First-principles data

MACE-MPA-0 (machine-learned potential) run on D022 WNi3 finished: G_Hill = 108.4 GPa, Young's modulus (Voigt–Reuss–Hill average) = 284.6 GPa, C11 = 339.6 GPa, C12 = 213.4 GPa, C13 = 195.7 GPa, C33 = 395.9 GPa
vdW-DF-cx run on Sc2InYN4 [R3m] finished: volume = 12.4 Å3/atom
TPSSh run on LaAuSe2 [Pnnm] finished: calculated minimum direct energy gap = 2.259 eV
PBEsol run on SiC2N4 [Pn-3m], at 1 GPa finished: volume = 21.0 Å3/atom
r²SCAN+D3(BJ)+SOC run on Sr2Bi2O7 [Imma], -0.8% uniaxial strain along [001] finished: strain energy = 0.499 meV/atom, applied uniaxial stress (σ > 0 for tension) = -1.339 GPa
WC run on CaAg3Ga2 [Cmmm], +2% biaxial strain in the (001) plane finished: DOS within ~0.2 eV of E_F = 0.368 states/eV per atom
vdW-DF-cx run on Ta2W3IrAl2 [P4mm] (remark: doubtful: it includes the strain energy of another functional's geometry) finished: formation energy per atom = -0.12 eV per atom
HSE12s run on RhIn2 [Fm-3m] finished: calculated bandgap = 0.00 eV
PBEsol run on Y2W2S9 [P-1] finished: crystallographic density D_x = 5.034 g/cc, average nearest-neighbor distance ⟨d_NN⟩ = 2.348 Å, unit-cell edge length a = 7.915 Å, unit-cell parameter b = 8.506 Å, lattice constant c = 8.545 Å, mean radius of the first coordination shell around the sulfur site = 2.330 Å
HISS run on HfCu3S4 [P-43m], on the lattice of HfAg3S4 finished: DOS within ~0.2 eV of E_F = 0.732 states/eV per atom
HSE06 run on Sc2SeS2 [Fdd2] finished: calculated bandgap = 1.59 eV
PBEsol run on TiAg5 [P-62m], on the lattice of ScAg5 finished: phonon-limited basal-plane resistivity at 300 K = 27.20 μΩ cm, c-axis resistivity due to electron-phonon scattering at 300 K = 30.96 μΩ cm, electron-phonon coupling constant λ = 0.349, 300 K electron mean free path = 4.992 nm
vdW-DF-C09 run on MgLaCu2P2 [P-3m1] finished: formation energy per atom = -0.72 eV per atom
DD-RSH-CAM run on Sr2ZnTe2F2 [P-4m2], +1.2% biaxial strain in the (100) plane finished: calculated bandgap = 3.08 eV
HSE06 run on Na3Li5S4 [Pm] finished: formation energy per atom = -1.27 eV per atom
r2SCAN run on K2Na2MgZn3P4 [Fmm2], +3% uniaxial strain along [100], other dimensions held finished: lowest optical phonon frequency at Γ (imaginary shown as negative) = 88.08 cm-1